Crystal	Space group	System	Theory	Result
monoclinic La2MgIrO6	P2_1/c	-	DFT (r2SCAN)	Mg quadrupolar coupling constant C_Q (absolute value) 2.55 MHz; highest nuclear quadrupole resonance frequency of magnesium 0.693 MHz
YMnFeP2	I-4m2	-	DFT (r2SCAN)	mean atomic volume 14.9 A^3/atom
tetragonal K4Os2OCl10	I4/mmm	-	r2SCAN+rVV10	effective mass of electrons 8.90 m_e
orthorhombic V6WAl	Amm2	-	DFT (r2SCAN)	net magnetic moment μ 0.08 Bohr magnetons per atom
tetragonal Ta3Rh	P4/mmm	-	DFT (r2SCAN)	real dielectric function ε_1(633 nm) -7.0; imaginary part of the dielectric function at 633 nm 25
monoclinic CuZnGaSe3	Cm	-	r2SCAN shifted to the HSE06 gap	RI (long-wavelength limit) 2.73; high-frequency dielectric constant 7.44; optical constant n at 589 nm 2.96; birefringence Δn at long wavelengths 0.058; optical anisotropy Δn (589 nm) 0.246; direct-transition absorption onset at α = 1 × 10⁴ cm⁻¹ 1.31 eV
NbS	Pnma	-	DFT (r2SCAN)	imaginary dielectric function ε_2 (interband only) at 3 eV 15; imaginary dielectric function ε_2 (interband only) at 5 eV 7.5
C4H10Cu2I2N2	C2/c	-	r2SCAN+rVV10	bulk modulus divided by modulus of rigidity 1.66; compressional wave velocity 2.98 km/s; sound velocity v_T (shear mode) 1.72 km/s; mean acoustic wave velocity 1.91 km/s; Debye temperature 253 K; minimum lattice thermal conductivity 0.71 W/(m·K)
Y4FeGa12	Im-3m	-	r2SCAN+SOC	orbital contribution to the Fe magnetic moment with spins oriented along the a axis 0.063 μ_B
tetragonal Nb2VMo3	P4/mmm	-	DFT (r2SCAN)	plasma frequency 7.63 eV; r.m.s. Fermi speed 7.72 ×10⁵ m/s; electrical resistivity times electron MFP 6.87 ×10⁻¹⁶ Ω m²; smallest intraband plasma frequency 6.93 eV; plasma frequency along the direction where it is highest 7.96 eV; resistivity–mean free path product along the best axis 6.35 ×10⁻¹⁶ Ω m²
CsHIF7	P-1	-	r2SCAN shifted to the HSE06 gap	n(589 nm) at 58° from c 1.53; n (λ = 589 nm, E at 34° to a) 1.57; index of refraction at 21° to the b-axis for a wavelength of 589 nm 1.60
BaIrSn5	P4/mmm	-	DFT (r2SCAN)	absorptive part ε_2 of the interband dielectric function averaged from 800 to 2500 nm 45
monoclinic Ba8PdAu2In	P2/m	-	DFT (r2SCAN)	Ba 5p orbital occupancy per atom 6.0; Ba 5p-band center vs. E_F (occupied states) -14.60 eV; Pd 4d orbital occupancy per atom 9.7; Pd 4d-band center vs. E_F (occupied states) -2.99 eV; Au 5d orbital occupancy per atom 9.9; Au 5d-band center vs. E_F (occupied states) -4.83 eV
triclinic Rb2U3O8(IO3)4	P-1	-	DFT (r2SCAN)	bulk modulus 22 GPa
monoclinic Pb(XeF2)3(AsF6)2	C2/m	-	DFT (r2SCAN)	r²SCAN bandgap excluding SOC 3.36 eV
tetragonal Ti2PtZn	I4/mmm	-	DFT (r2SCAN)	density of states at the Fermi level 0.71 per eV per atom
tetragonal CoNi9Sb2	P4/mmm	121Sb Mössbauer spectrum	DFT (r2SCAN)	isomer shift at Sb nuclei (InSb standard) 2.95 mm/s; Sb quadrupole interaction eQV_zz -0.99 mm/s; EFG V_zz (Sb) 2.26 ×10²¹ V/m²; quadrupole asymmetry parameter for antimony 0.00
monoclinic K3Er(SO4)3	Pc	-	DFT (r2SCAN)	ΔH_f -2.20 eV atom⁻¹
monoclinic Nb2MoS6	C2/m	-	r2SCAN+rVV10	plasma frequency 1.55 eV; r.m.s. Fermi speed 2.49 ×10⁵ m/s; electrical resistivity times electron MFP 55.8 ×10⁻¹⁶ Ω m²; smallest intraband plasma frequency 0.90 eV; plasma frequency along the direction where it is highest 2.25 eV; resistivity–mean free path product along the best axis 28.2 ×10⁻¹⁶ Ω m²
triclinic BaCuCr2O8	P-1	-	r2SCAN+SOC	orbital moment μ_L of Cu for spins parallel to [1 0.33 0.36] 0.031 μ_B; orbital moment μ_L of Cu for spins parallel to [0.40 1 −0.96] 0.032 μ_B
Na5AgGe2S7	C2/c	-	r2SCAN shifted to the HSE06 gap	n (λ = 589 nm, E at 50° to a) 2.16; n(589 nm) at 36° from c 2.22; RI at 589 nm (along b) 2.24
rhombohedral Mg4Rh2CuAu	R-3m	-	DFT (r2SCAN)	real dielectric function ε_1(633 nm) -8.7; imaginary part of the dielectric function at 633 nm 11
tetragonal ScPd14Ga	P4/mmm	-	DFT (r2SCAN)	theoretical band gap 0.00 eV
monoclinic Pd2Pt5Zn2	C2/m	-	DFT (r2SCAN)	bare intraband plasma frequency ħω_p 3.89 eV; lowest of the three principal unscreened plasma energies 3.38 eV; localized surface plasmon resonance quality factor −ε_1/ε_2 at 633 nm 0.64; solar absorptance of an opaque sample 29 %; luminous transmittance of a 10 nm thick film 19 %; width of the hyperbolic frequency range 0.00 eV